Calculated properties

Crystal	Symmetry	System	Method	Remark	Result
4H-SiC	-	Ti(C) defect, 4H polytype, hexagonal C site, charge state +2, Ti relaxed off-center, resembling a vacancy-interstitial pair, free-carrier scattering neglected, defect concentration 1×10²⁰ cm⁻³, directionally averaged	PBEsol (partly with r2SCAN force constants) + T-matrix and Boltzmann transport	the same calculation in r2SCAN missed its lab check on dopants that give free carriers; the defect's scattering is probably a little low; from a small supercell, whose images affect the defect strongly	k_L (T = 200 K) 241 W m-1 K-1; k_L (T = 400 K) 106 W m-1 K-1; k_L (T = 600 K) 74.2 W m-1 K-1
LaAu2	P6/mmm	r2SCAN structure	HSE06 + Boltzmann transport with a constant mean free path	not checked against measurements; the lattice has imaginary phonons at 295 K in one or more functionals	Δρ_⊥/ρ_0 (orbital, averaged over three axes, Bλ = 100 T·nm) 1.0 %; Δρ_⊥/ρ_0 (orbital, averaged over three axes, Bλ = 1000 T·nm) 36 %; longitudinal orbital MR (three-axis average, field × mean free path = 100 T nm) 0.42 %; longitudinal orbital MR (three-axis average, field × mean free path = 1000 T nm) 8.2 %
glassy Ta2O5	-	one N2 molecule	transition-state theory on rev-vdW-DF2 on r2SCAN+rVV10 geometries	not checked against measurements; a learned potential made the glass; uncertain by an order of magnitude or more; a real film may be far more permeable; in some cells a lower path may be missing, or what the saddle joins is unconfirmed, or the top is approximate, as no saddle converged	log10 permeability in mol/(m s Pa) at 25 °C (dilute-gas limit, median of 5 cells) -63.1; log10 permeability in mol/(m s Pa) at 200 °C (dilute-gas limit, median of 5 cells) -45.5; log10 permeability in mol/(m s Pa) at 400 °C (dilute-gas limit, median of 5 cells) -36.6
single Ag atom on free-standing ML 1H-TaS2 with one empty S column	-	-	rev-vdW-DF2	the same calculation in r2SCAN+rVV10 missed its lab check	adsorption energy at the most stable site, relative to the isolated atom (positive = bound) 2.88 eV; transition-state energy relative to the isolated atom, for passage through the sheet -1.21 eV; E_f at the lowest-energy site (μ_Ag = bulk Ag) -0.12 eV; transition-state energy of through-layer migration, bulk silver as reference 1.55 eV; most favourable site energy, adatom on the perfect sheet taken as zero -0.86 eV; transition-state energy for passing through the sheet, relative to an adatom on the pristine sheet 0.82 eV